Simulation summary

platinum copper germanide (Pt2CuGe) in Fmmm was studied in r²SCAN, where its mean interband ε2 from 800 to 2500 nm equals 35. intermetallic La4AgAu3 in Pmm2 was studied in r²SCAN, where its resistivity times mean free path along worst axis equals 21.9 ×10⁻¹⁶ Ω m². Within r²SCAN, La3Mg2Sb3O14 in R-3m is found to have a r2SCAN gap without the coupling of 3.66 eV. Within r²SCAN, huntite-type yttrium gallium borate in R32 is found to have a shear modulus of 69.9 GPa, a Young's modulus of 188 GPa, a Poisson ratio of 0.34, a density of 4.62 g/cm³, a hydrostatic bulk modulus of 188 GPa and a universal anisotropy index of 0.93.